Computed values

compound & symmetry & case & method & remark & theoretical bandgap [eV] \\
\hline
MgS2 & #205 & under biaxial strain of -1% in the (001) plane & r²SCAN0 & doubtful: the step to a band edge, which was taken from another method's bands, may not hold here & 4.64 \\